r2SCAN predicts that CeRhPt (space group #74) has a maximum local magnetic moment of 0.94 μ_B, a volume magnetization μ0M of 0.21 T, an absolute spin polarisation at the Fermi level of 49 % and a magnetic energy difference ΔE = E_other − EFM (lowest-energy other order) of 8 meV per magnetic atom.

r²SCAN+U gives CoFe(AsO4)2 (space group #81) a maximum local magnetic moment of 3.83 μ_B, a volume magnetization μ0M of 0.06 T and a magnetic energy difference ΔE = E_other − EFM (lowest-energy other order) of -9.9 meV per magnetic atom.

Experiment gives CrO2 (rutile, P42/mnm) a saturation magnetisation of 0.615 T (293 K). r²SCAN+U predicts that CrO2 (space group #92) (remark: the magnetic order is undecided) has a maximum local magnetic moment of 1.65 μ_B, a volume magnetization μ0M of 0.51 T, an absolute spin polarisation at the Fermi level of 100 % and a magnetic energy difference ΔE = E_other − EFM (lowest-energy other order) of 1 meV per magnetic atom.

r2SCAN gives Sc5Ga3 (space group #65) a maximum local magnetic moment of 0.54 μ_B, a volume magnetization μ0M of 0.00 T, an absolute spin polarisation at the Fermi level of 0.0 % and a magnetic energy difference ΔE = E_other − EFM (lowest-energy other order) of -34 meV per magnetic atom.